DFT results

Formula	Space group	Case	Method	Result
TiPt2S2Se4	P3m1	-1.5% biaxial strain in the (0001) plane, other dimensions held	r2SCAN-L	electronic density of states near the Fermi level (within about 0.2 eV) 0.206 states/eV per atom
δ-SnAu	P63/mmc	under uniaxial strain of +1% in the [11-20] direction	LAK	electronic density of states near the Fermi level (within about 0.2 eV) 0.308 states/eV per atom; avg. Fermi velocity vF 11.77 10⁵ m/s